cubic NbAg$_3$ (No. 225)
functional: RPA@r²SCAN
enthalpy of mixing ΔH$_{mix}$ with respect to pure Im-3m niobium and Im-3m silver: 325.3 meV per atom